Computed values

hafnium nitride HfN [No. 225], free-standing 2.25 nm thick (100) film, 10 atomic layers, 300 K, current along [011] / PBEsol + non-self-consistent spin-orbit coupling on rescaled r2SCAN geometries (remark: not checked against measurements) / width-normalized ballistic conductance 29.7 G₀/nm / area-normalized ballistic conductance 1.03 ×10¹⁵ S/m² / (G_bal/A)/(G_bal/A)_bulk 0.895 / ratio of electrical conductivity to that of the bulk for a common constant relaxation time 0.790
aqueous [Ga(C6H15NO3)(H2O)5]³⁺, octahedral, singlet, ligand bound by 1 alcohol O, protonated at alcohol O ×2 and amine N; ligand, in any protonation state: triethanolamine / B3LYP-D4/C-PCM with no outer waters / bond distance d(O–H) for the H with the most positive atomic charge 0.974 Å / E_ZPE 929.8 kJ/mol / coordination number of Ga 6
MoO2I2(a) → MoO2I(a) + I(a) on the Mo(110) surface with a preadsorbed zinc density of 14.3 atoms/nm², 1.12 nm² cell / optB88-vdW//rev-vdW-DF2 (remark: the same calculation in rev-vdW-DF2 missed its lab check on clean surfaces' barriers; an adsorbed state may be short-lived; it may split as it lands) / transition-state energy relative to the adsorbed reactant 0.02 eV
surface Al–CH3CH(CH2)CH3 bond scission, Al(CH3CH(CH2)CH3)3Cl* → Al(CH3CH(CH2)CH3)2Cl* + CH3CH(CH2)CH3*, on the Al-terminated (110) surface of D023 ZrAl3 / harmonic transition-state theory on RPBE//rev-vdW-DF2 (remark: the barrier may be too low, as DFT didn't follow the whole path) / log10(kf/s⁻¹) at 200 °C 9.5 / log10(kf/s⁻¹) at 300 °C 10.2 / log10(kf/s⁻¹) at 400 °C 10.8 / log10(k_rev/s⁻¹) at 300 °C, per site at unit coverages 6.6
monoclinic HfO2(001) after fluorination, with 7.6 F atoms/nm² in bridge sites, Mo atom (in F5Mo; bonded to 5 F, and to O of the surface) of reacted MoF6 (split into F5Mo (on Hf and O) and F (on Hf)), coverage 0.95 per nm² / PBEsol ΔSCF on r2SCAN+rVV10 geometries (remark: not checked against measurements; one of several forms of this termination; the surface is metastable, as it has a lower form; other products may be lower; less sure, as electrons probably drifted into a level that the hole pulls down; less sure for a transition metal in a compound) / Mo 3d5/2 BE shift from Mo with 6 bonded F neighbors in MoF6 vapor -2.71 eV
zinc-blende GaP [F-43m], Mg on Ga's site next to a vacancy of Ga, in its lowest form at each charge / DD-r2SCAN (remark: the pair may not be bound; not checked against measurements) / lowest principal value of the elastic dipole tensor for q = -3, EF = E_VBM (positive = expansive) -10.3 eV / intermediate principal value of the elastic dipole tensor (positive = expansive) for charge state -3, Fermi level at the VBM 0.4 eV / P1 in the -3 charge state for EF = Ev (elastic dipole principal values ordered P1 ≥ P2 ≥ P3, positive for dilatation of the crystal) 0.7 eV
pristine rutile GeO2(110), etch step F2(g) → F (on 1 Ge) + F (on 1 O) (F2 breaking its F-F bond), 1.07 nm² cell / r2SCAN+rVV10 (remark: sensitive to the slab's thickness) / zero-point energy term in the adsorption energy of the pre-reaction complex 0.02 eV / ΔE_ZPE for forming the product from the separated reactants 0.06 eV
amorphous phase of In-Ga-Zn-O with 2:1:2 cation stoichiometry, In atom (bonded to 4 O; 3.82 Å from the defect) at an O vacancy (charge +2; the missing O was bonded to 1 In, 1 Ga and 1 Zn; nearest metals Zn at 2.7 Å, Zn at 2.7 Å, Ga at 2.8 Å, In at 3.1 Å and Ga at 3.6 Å) / HSE06 on r2SCAN geometries (remark: such values missed their lab check, which had only other elements; a learned potential made the glass; includes a lasting rearrangement of the glass; the sign means little, as η is near 1) / QCC C_Q for In-115 179 MHz
titanium silicide TiSi2 [No. 63], Ar hopping between interstitial positions, on the way Ar takes a site of Si and pushes that atom out, in the slowest direction, along [010] / r2SCAN + harmonic transition-state theory (remark: not checked against measurements; the lowest interstitial has a host atom off its site, which may take a high barrier to reach; the small cell strains the interstitial, raising its energy; the small cell strains the saddle, raising its energy; the barrier within one plane is at rougher settings; one saddle of the network is mostly a move of host atoms, with an assumed prefactor; one hop wasn't confirmed by a DFT saddle, so a barrier may be higher; a lower path may have been missed; most of the impurity would be trapped at vacancies, so a measured diffusivity would be lower; reaching this path from the most stable site may cost more) / log10 diffusivity (m²/s, T = 100 °C) -34.6 / log10 diffusivity (m²/s, T = 400 °C) -22.2 / log10 diffusivity (m²/s, T = 800 °C) -16.5 / diffusion activation energy Q (from the slope of the Arrhenius plot at 400 °C) 2.04 eV / log10 of the diffusion pre-exponential factor D0 (m²/s) at 400 °C -6.9
amorphous Ga-Zn oxide (Ga:Zn = 1:5), O vacancy holding one H (charge 0; as H on metal; the missing O was bonded to 4 Zn; nearest metals Zn at 2.0 Å, Zn at 2.0 Å, Zn at 2.1 Å, Zn at 2.3 Å and Zn at 3.5 Å) / HSE06 hybrid DFT (remark: not checked against measurements; a learned potential made the glass; it may ionize in a larger cell) / excess energy over the mean of the next higher and next lower charge states (positive means never the ground state) 0.55 eV
Rh [No. 225], randomly placed Ag atoms on Rh sites, 2.9 per 100 lattice sites, atoms at rest, averaged over directions / LDA + Kubo-Greenwood on PBEsol geometries / residual resistivity ρ0 6.6 μΩ cm / specific residual resistivity of the defects ρ0/c 2.3 μΩ cm per % of sites
hydroxylated h-La2O3(0001) with 10.0 OH nm⁻², N atom (in C9H24HfN3; bonded to 2 C and Hf; accepting an H bond from O; one of 3 alike) of the adsorbed product of the step O-H* + Hf(NEtMe)4 → O-Hf(NEtMe)3* + HNEtMe, coverage 0.83 per nm² / r2SCAN ΔSCF on r2SCAN+rVV10 geometries (remark: not checked against measurements; one of several forms of this termination; the surface is metastable, as it has a lower form; the product may have lower forms; a little less sure, as it converged slowly) / binding-energy offset of the N 1s photoemission line from that of N bonded to one Hf and 2 C in Hf(NMeEt)4 gas -1.51 eV / final-state contribution to the N 1s core-level shift relative to N bonded to 2 C and Hf in gas-phase Hf(NEtMe)4 -0.75 eV